Task: estimate the r2SCAN+rVV10 result for tetragonal (P42/nmc) ZrO2 co-doped with 6.25 at.% Al and 6.25 at.% Ta (cation basis) (clamped to the polar phase's (001) plane at +2% biaxial strain, in its own lowest orientation, one quasi-random Zr28Al2Ta2O64 cell) (remark: the tetragonal cell is distorted, and is tetragonal only on average).
Answer: density ρ 5.990 g/cm^3 and effective polar optical phonon frequency 271 1/cm

Q: What does r2SCAN+rVV10 give for Li-Si co-doped wurtzite GaN with 8.33% Li and 16.7% Si on the cation sites (stress-free, one quasi-random Ga36Si8Li4N48 cell)?
A: The density ρ is 5.466 g/cm^3, the effective frequency of polar phonons polarized perpendicular to c is 561 1/cm and the effective polar-mode frequency along the c-axis is 552 1/cm.

Q: What does r2SCAN+rVV10 give for polar orthorhombic (Pca21) Hf0.5Zr0.5O2 with Al on 12.5% of the cation sites, Ge on 6.25% of the cation sites and compensating vacancies on 3.12% of the O sites (stress-free, one quasi-random Hf13Zr13Al4Ge2O62 cell) (remark: the polar phase is strongly distorted)?
A: The density ρ is 7.451 g/cm^3 and the effective polar optical phonon frequency is 298 1/cm.

Task: estimate the r2SCAN+rVV10 result for Ce-doped polar orthorhombic (Pca2_1) ZrO2 with Ce on 12.5% of cation sites, the dopants filling adjacent cation planes normal to the polar phase's c axis in turn (stress-free, Zr28Ce4O64 cell).
Answer: density ρ 6.159 g/cm^3 and effective polar optical phonon frequency 282 1/cm

Task: estimate the r2SCAN+rVV10 result for monoclinic (P21/c) HfO2 with Al on 12.5% of the cation sites and compensating vacancies on 3.12% of the O sites (clamped to the polar phase's (001) plane at +2% biaxial strain, in its own lowest orientation, one quasi-random Hf28Al4O62 cell).
Answer: density ρ 9.344 g/cm^3 and effective polar optical phonon frequency 334 1/cm

Task: estimate the r2SCAN+rVV10 result for HfO2:Y,Ta (12.5 and 12.5 cat%, respectively) in the monoclinic P21/c phase (stress-free, one quasi-random Hf24Y4Ta4O64 cell).
Answer: density ρ 9.590 g/cm^3 and effective polar optical phonon frequency 336 1/cm

Task: estimate the r2SCAN+rVV10 result for P42/nmc HfO2 containing 12.5 cation% W and compensating cation vacancies on 6.25% of the cation sites (stress-free, one quasi-random Hf26W4O64 cell) (remark: the tetragonal cell is distorted, and is tetragonal only on average).
Answer: density ρ 10.038 g/cm^3 and effective polar optical phonon frequency 270 1/cm

Task: estimate the r2SCAN+rVV10 result for tetragonal (P42/nmc) ZrO2 with Ca on 3.12% of the cation sites and compensating vacancies on 1.56% of the O sites (clamped to the polar phase's (111) plane at +1% biaxial strain, in its own lowest orientation, one quasi-random Zr31CaO63 cell).
Answer: density ρ 5.904 g/cm^3 and effective polar optical phonon frequency 198 1/cm

Q: What does r2SCAN+rVV10 give for Mg-Mo co-doped wurtzite GaN with 12.5% Mg and 4.17% Mo on the cation sites (stress-free, one quasi-random Ga40Mg6Mo2N48 cell)?
A: The density ρ is 5.662 g/cm^3, the effective frequency of polar phonons polarized perpendicular to c is 517 1/cm and the effective polar-mode frequency along the c-axis is 478 1/cm.

Q: What does r2SCAN+rVV10 give for the P21/c monoclinic phase of HfO2 with B dopants at 12.5% of cation sites and charge-neutralizing O vacancies at 3.12% of sites (stress-free, one quasi-random Hf28B4O62 cell)?
A: The density ρ is 9.193 g/cm^3 and the effective polar optical phonon frequency is 370 1/cm.

Q: What does r2SCAN+rVV10 give for tetragonal (P42/nmc) Hf0.5Zr0.5O2 with Ga on 6.25% of the cation sites and compensating vacancies on 1.56% of the O sites (clamped to the polar phase's (001) plane at -1% biaxial strain, in its own lowest orientation, one quasi-random Hf15Zr15Ga2O63 cell)?
A: The density ρ is 8.221 g/cm^3 and the effective polar optical phonon frequency is 205 1/cm.

Task: estimate the rev-vdW-DF2 result for solid Ga2(C11H24Te2)Cl6 (C11H24Te2 has SMILES CC(C)(C)[Te]CCC[Te]C(C)(C)C) (molecular crystal, space group P-1, 2 formula units per primitive cell).
Answer: density ρ 2.146 g/cm^3 and lowest non-acoustic phonon frequency at the Gamma point 22 1/cm

Task: estimate the r2SCAN+rVV10 result for polar o-ZrO2 with 3.12% of the cations replaced by Be and 1.56% of the O sites left vacant as compensation ((001) film at +2% biaxial strain, one quasi-random Zr31BeO63 cell).
Answer: density ρ 5.713 g/cm^3 and effective polar optical phonon frequency 268 1/cm

Q: What does GGA-PBEsol give for a random distribution of Al on the Ta sublattice of Ta2N (ditantalum nitride) (space group P-3m1, no. 164) (3.0 per 100 lattice sites, or 5% of the Ta sites)?
A: The density ρ is 15.3 g/cm^3 and the ΔV/V0 vs. the defect-free crystal with equal site count (uncertainty ≥ 0.5 percentage points) is -0.8 %.

Task: estimate the r2SCAN+rVV10 result for ZrO2 with the monoclinic P21/c structure and 6.25% cationic substitution by Ti (clamped to the polar phase's (111) plane at +3% biaxial strain, in its own lowest orientation, one quasi-random Zr30Ti2O64 cell).
Answer: density ρ 5.876 g/cm^3 and effective polar optical phonon frequency 326 1/cm

Task: estimate the r2SCAN+rVV10 result for the tetragonal (P42/nmc) phase of Hf0.5Zr0.5O2 doped with Y on 6.25% of cation sites, with 1.56% of the O sites vacant for charge compensation (clamped to the polar phase's (001) plane at +2% biaxial strain, in its own lowest orientation, one quasi-random Hf15Zr15Y2O63 cell) (remark: the tetragonal cell is distorted, and is tetragonal only on average).
Answer: density ρ 7.707 g/cm^3 and effective polar optical phonon frequency 343 1/cm

Task: estimate the rev-vdW-DF2 result for Co(SiF3)(CO)4(s) (molecular crystal, space group Cmce, 4 formula units per primitive cell).
Answer: density ρ 2.067 g/cm^3, shortest cell axis length 8.075 Å, intermediate unit cell dimension 11.178 Å and longest unit-cell edge 18.231 Å

Task: estimate the r2SCAN+rVV10 result for the P21/c monoclinic phase of Hf0.5Zr0.5O2 with Ba dopants at 6.25% of cation sites and charge-neutralizing O vacancies at 3.12% of sites (clamped to the polar phase's (111) plane at -2% biaxial strain, in its own lowest orientation, one quasi-random Hf15Zr15Ba2O62 cell).
Answer: density ρ 7.912 g/cm^3 and effective polar optical phonon frequency 325 1/cm

Q: What does r2SCAN+rVV10 give for Mg-Ge co-doped wurtzite GaN with 12.5% Mg and 12.5% Ge on the cation sites (stress-free, one quasi-random Ga36Mg6Ge6N48 cell)?
A: The density ρ is 5.694 g/cm^3, the effective frequency of polar phonons polarized perpendicular to c is 545 1/cm and the effective polar-mode frequency along the c-axis is 523 1/cm.

Q: What does r2SCAN+rVV10 give for monoclinic (P21/c) Hf0.5Zr0.5O2 with In on 18.8% of the cation sites and compensating vacancies on 4.69% of the O sites (stress-free, one quasi-random Hf13Zr13In6O61 cell)?
A: The density ρ is 7.657 g/cm^3 and the effective polar optical phonon frequency is 342 1/cm.

Q: What does r2SCAN+rVV10 give for polar o-ZrO2 with 18.8% of the cations replaced by Gd and 4.69% of the O sites left vacant as compensation (stress-free, one quasi-random Zr26Gd6O61 cell) (remark: the polar phase is strongly distorted; a more distorted form of the stress-free polar phase is lower)?
A: The density ρ is 6.368 g/cm^3 and the effective polar optical phonon frequency is 264 1/cm.

Q: What does rev-vdW-DF2 give for solid Rh(C6H4F3)(PMe3)(C2H4) (C6H4F3 has SMILES FC(F)(F)[c-]1cccc1) (molecular crystal, space group Pbca, 8 formula units per primitive cell)?
A: The density ρ is 1.779 g/cm^3, the shortest cell axis length is 10.594 Å, the intermediate unit cell dimension is 14.259 Å and the longest unit-cell edge is 16.814 Å.

Task: estimate the r²SCAN result for amorphous W36Si14N50 (without spin) (remark: not checked against measurements; a learned potential made the glass).
Answer: density (ρ) 10.64 g/cm^3 and density of states at the Fermi level 0.23 states/(eV atom)

Task: estimate the GGA-PBEsol result for randomly located nitrogen interstitial defects (N_i) in TiSi2 (titanium disilicide) (space group Fddd, no. 70) (2.9 per 100 lattice sites).
Answer: density ρ 4.15 g/cm^3 and ΔV/V0 vs. the defect-free crystal with equal site count (uncertainty ≥ 0.5 percentage points) 1.9 %

Q: What does r2SCAN+rVV10 give for wurtzite Al0.75Sc0.25N with Ga on 33.3% of the cation sites (stress-free, one quasi-random Al20Ga16Sc12N48 cell)?
A: The density ρ is 4.287 g/cm^3, the effective frequency of polar phonons polarized perpendicular to c is 587 1/cm and the effective polar-mode frequency along the c-axis is 505 1/cm.

Task: estimate the GGA-PBEsol result for a random distribution of V on the Al sublattice of Al3V (vanadium trialuminide) (space group I4/mmm, no. 139) (D022 structure, 6.2 per 100 lattice sites, or 8% of the Al sites, begun with parallel moments).
Answer: density ρ 3.99 g/cm^3 and ΔV/V0 vs. the defect-free crystal with equal site count (uncertainty ≥ 0.5 percentage points) -0.6 %

Q: What does r2SCAN+rVV10 give for the P21/c monoclinic phase of Hf0.5Zr0.5O2 with Ca dopants at 3.12% of cation sites and charge-neutralizing O vacancies at 1.56% of sites (clamped to the polar phase's (111) plane at 0% biaxial strain, in its own lowest orientation, one quasi-random Zr16Hf15CaO63 cell) (remark: the monoclinic phase is strongly distorted)?
A: The density ρ is 7.625 g/cm^3 and the effective polar optical phonon frequency is 260 1/cm.

Q: What does r2SCAN+rVV10 give for wurtzite Al0.75Sc0.25N with In on 8.33% of the cation sites (stress-free, one quasi-random Al32Sc12In4N48 cell)?
A: The density ρ is 3.776 g/cm^3, the effective frequency of polar phonons polarized perpendicular to c is 605 1/cm and the effective polar-mode frequency along the c-axis is 509 1/cm.

Q: What does r2SCAN+rVV10 give for ZrO2 with the monoclinic P21/c structure and 12.5% cationic substitution by Sn (stress-free, one quasi-random Zr28Sn4O64 cell)?
A: The density ρ is 6.004 g/cm^3 and the effective polar optical phonon frequency is 345 1/cm.

Q: What does GGA-PBEsol give for randomly located oxygen interstitial defects (O_i) in Al (aluminum) (space group Fm-3m, no. 225) (2.9 per 100 lattice sites)?
A: The density ρ is 2.77 g/cm^3 and the ΔV/V0 vs. the defect-free crystal with equal site count (uncertainty ≥ 0.5 percentage points) is 1.4 %.

Task: estimate the GGA-PBEsol result for a random distribution of rhodium vacancies in RhAl (rhodium aluminide) (space group Pm-3m, no. 221) (6.1 per 100 lattice sites, or 12% of the Rh sites).
Answer: density ρ 7.53 g/cm^3 and ΔV/V0 vs. the defect-free crystal with equal site count (uncertainty ≥ 0.5 percentage points) -1.4 %

Q: What does r2SCAN+rVV10 give for wurtzite AlN doped with 12.5% Sc on the cation sites (stress-free, one quasi-random Al42Sc6N48 cell)?
A: The density ρ is 3.324 g/cm^3, the effective frequency of polar phonons polarized perpendicular to c is 652 1/cm and the effective polar-mode frequency along the c-axis is 573 1/cm.